Simulation summary

| compound | space group | system | functional | remark | result |
|---|---|---|---|---|---|
| rhombohedral CaAuAl4Ge2 | R-3m | - | TASK | - | DOS within ~0.4 eV of EF 0.171 states/eV per atom |
| tetragonal Sc4ZrCu | P4/mmm | neutral nitrogen interstitial defect (N_i), 24-atom cell | r2SCAN meta-GGA | - | DOS within ~0.4 eV of EF 1.107 states/eV per atom |
| GdNiGa4 | P21/m | Zr substituting for Gd, 1 in 4 | r2SCAN meta-GGA | - | DOS within ~0.4 eV of EF 0.300 states/eV per atom; DOS spin polarization near EF -1.51 %; total magnetic moment per cell 21.28 μ_B; maximum local spin moment 7.093 μ_B |
| tetragonal FePd5Au2 | I4/mmm | - | TM | - | DOS within ~0.4 eV of EF 1.044 states/eV per atom; maximum local spin moment 3.387 μ_B |
| tetragonal Rb2KPdF6 | I4/m | neutral vacant fluorine site (VF) (2-fold site), 30-atom cell | r2SCAN meta-GGA | - | DOS within ~0.4 eV of EF 0.217 states/eV per atom |
| monoclinic CaV3O8 | C2/m | - | r2SCAN+rVV10 | - | DOS within ~0.4 eV of EF 0.137 states/eV per atom; DOS spin polarization near EF 97.89 %; maximum local spin moment 0.788 μ_B |
| trigonal InAl5N5P | P3m1 | neutral phosphorus antisite on the aluminum site (PAl) (site 5 of 5), 48-atom cell | DFT (PBEsol) | - | DOS within ~0.4 eV of EF 0.085 states/eV per atom |
| hexagonal Mg4LaCu | P-62m | neutral magnesium antisite on the lanthanum site (MgLa), 54-atom cell | DFT (PBEsol) | - | DOS within ~0.4 eV of EF 0.620 states/eV per atom |
| tetragonal Sr2CaAg2 | P4/mbm | neutral vacant calcium site (VCa), 30-atom cell | r2SCAN meta-GGA | - | DOS within ~0.4 eV of EF 0.644 states/eV per atom |
| tetragonal Nb2VAu | P4/mmm | tantalum dopant on a niobium site (Ta_Nb), 12.5% Ta | DFT (PBEsol) | - | DOS within ~0.4 eV of EF 0.937 states/eV per atom |
| rhombohedral CoNi2CuAl4 | R-3m | neutral aluminum antisite on the nickel site (AlNi), 32-atom cell | DFT-LDA | - | DOS within ~0.4 eV of EF 0.379 states/eV per atom |
| orthorhombic LaPdZn | Pnma | - | SOGGA | - | DOS within ~0.4 eV of EF 0.661 states/eV per atom |
| monoclinic PtPd2Ni5Ge8 | Pm | ruthenium dopant on a palladium site (RuPd) (next to 6 Ge, 2 Ni and 2 Pt), 1 in 4 | r2SCAN+SOC | - | DOS within ~0.4 eV of EF 0.300 states/eV per atom |
| trigonal Hf3CrAl3Ge2 | P31m | neutral vacant aluminum site (VAl), 27-atom cell | HSE06 hybrid DFT | - | DOS within ~0.4 eV of EF 0.380 states/eV per atom; DOS spin polarization near EF -22.56 %; total magnetic moment per cell 5.642 μ_B; maximum local spin moment 2.900 μ_B |
| tetragonal NbWMo2Si8 | I4/mmm | neutral vacant molybdenum site (VMo), 24-atom cell | WC | - | DOS within ~0.4 eV of EF 0.289 states/eV per atom |
| orthorhombic Ti4PbSn | Amm2 | - | DFT (PBEsol) | - | DOS within ~0.4 eV of EF 0.966 states/eV per atom |
| cubic Ti2MnFe | Fm-3m | neutral manganese antisite on the titanium site (MnTi), 32-atom cell | r2SCAN meta-GGA | doubtful | DOS within ~0.4 eV of EF 0.828 states/eV per atom; DOS spin polarization near EF -45.89 %; total magnetic moment per cell 14.03 μ_B; maximum local spin moment 3.428 μ_B |
| BaAu3Tl3 | Pmmn | - | DFT (PBEsol) | - | DOS within ~0.4 eV of EF 0.406 states/eV per atom; highest zone-center phonon frequency of the computed cell 118.6 cm-1 |
| tetragonal Mo2RuAl5 | P4/mmm | - | HSE06 hybrid DFT | - | DOS within ~0.4 eV of EF 0.470 states/eV per atom |
| trigonal ordered HfSe1.75Te0.25 | P3m1 | - | rev-vdW-DF2 | - | DOS within ~0.4 eV of EF 0.186 states/eV per atom |
| La3Cu8Zn | P3m1 | neutral Zn-on-Cu antisite (next to 6 Cu, 5 La and 1 Zn), 36-atom cell | r2SCAN meta-GGA | - | DOS within ~0.4 eV of EF 0.535 states/eV per atom |
| Hf3Ta2NbC6 | P3m1 | Zr substituting for Hf (site 2 of 3), 1 in 9 | HSEsol | - | DOS within ~0.4 eV of EF 0.202 states/eV per atom |
| rhombohedral YRhAl4Ge2 | R-3m | cobalt dopant on a rhodium site (CoRh), 1 in 4 | r2SCAN+rVV10 | - | DOS within ~0.4 eV of EF 0.256 states/eV per atom |
| tetragonal LaRuIn5 | P4/mmm | - | vdW-DF3-opt2 | - | DOS within ~0.4 eV of EF 0.456 states/eV per atom |